- Bi3O4Br [No. 123], neutral vacant Bi site (Va(Bi)) (8-fold site), 32-atom cell, from the pure elements: DFT-LDA (remark: doubtful: it includes the strain energy of another functional's geometry) E_form 7.26 eV
- AgBiF4 [No. 109]: DFT (PBEsol) volume per atom 18.1 A^3/atom